Simulation summary

Calculations on the (21-32) surface of K3BrCl2 (space group P-3m1) with r2SCAN meta-GGA yield a surface energy σ of 0.2 J m-2.
With r2SCAN meta-GGA, we obtain for Y$_{4}$Pt$_{3}$Ga(10$\bar{1}$) (space group Pm) a surface energy σ of 1.2 J m-2.
With r2SCAN meta-GGA, we obtain for RuAsSe(010) (space group P2$_{1}$/c) a surface energy σ of 1.2 J m-2.
With r2SCAN meta-GGA, we obtain for La$_{2}$Au$_{17}$(01$\bar{1}$2) (space group R$\bar{3}$m) a surface energy σ of 0.9 J m-2.
With r2SCAN+rVV10, we obtain for SrPb$_{3}$S$_{4}$(021) (space group Cmmm) a surface energy σ of 0.4 J m-2.
Calculations on the (110) surface of Ba2BiInO6 (space group Fm-3m) with r2SCAN meta-GGA yield a surface energy σ of 1.2 J m-2.
With r2SCAN meta-GGA, we obtain for the (11-3) surface of Ge15TcTe8Se8 (space group P1) (remark: may be polar) a surface energy σ of 0.2 J m-2.
Calculations on scandium monocarbide(210) (space group Pnma) with DFT (PBEsol) yield a surface energy σ of 1.7 J m-2.
Calculations on Gd$_{2}$Al$_{3}$(100) (space group Fdd2) with r2SCAN meta-GGA yield a surface energy σ of 1.3 J m-2.
With r2SCAN meta-GGA, we obtain for LaCuGa$_{3}$(100) (space group I4mm) a surface energy σ of 1.1 J m-2.
With r2SCAN meta-GGA, we obtain for Hf$_{4}$O(111) (space group Cmce) a surface energy σ of 2.2 J m-2.
Calculations on Ti$_{3}$SiN$_{2}$(10$\bar{1}$2) (space group P6$_{3}$/mmc) with DFT (PBEsol) yield a surface energy σ of 2.1 J m-2.